Calculated properties

Compound, Method, Remark, εs
Al-Ti-O glass (cation ratio Al:Ti = 90:10), r2SCAN meta-GGA, a learned potential made the glass, 10.2